Calculated properties

We ran PBEsol on interstitial C atom at the boundary between fcc Rh grains meeting on (1 -4 1)/(-11 -4 5), asymmetric Σ27, 35.4° (site at rank 67 of 129 in descending stability according to a machine-learned interatomic potential, solute atoms per area 1.09 nm⁻²) (remark: not checked against measurements) and found that its E_seg relative to the most stable site in bulk Rh (negative if bound) is -0.06 eV.